Calculated properties

free-standing Hf0.5Zr0.5O2 slab (parent phase: tetragonal P42/nmc, orientation: (110), cation layers: 6), indexed with a = 3.6 Å, b = 3.6 Å, c = 5.2 Å, alternating Hf/Zr layers, coverage of 1 HCl per 26 Å² surface cell on each side | r2SCAN+rVV10 (remark: not checked against measurements; it may have no barrier to the lower form; only metastable) | energy relative to the most stable structure found for this film: 167 meV per cation